DFT results

At the the RPA on parting layers (on PBEsol's orbitals, with r2SCAN+U+rVV10's spacing and relaxation) level, TiGeO3 [R-3] shows an ACFDT-RPA exfoliation energy E_exf of 12.6 meV/Å^2. According to r2SCAN+U, NaFe(TeO3)2 [Pbca] has a bulk modulus of 48 GPa. According to r2SCAN, interstitial H in Sc3HfN4 [Cmmm] has a binding energy Eb of one inserted H atom of -1.60 eV, a ΔV_rel(H_i) of 3.6 Å3 and a M_tot(host cell + one H atom) − M_tot(host cell) of 0.00 Bohr magnetons. At the r2SCAN0 level, Sr2Zr7O16 [R-3] shows a clamped-ion dielectric permittivity ε(∞) of 4.01, a frequency of the softest optical mode at the Brillouin-zone center of 111 cm^-1 and a highest phonon frequency at Γ with the non-analytical term correction of 802 cm^-1.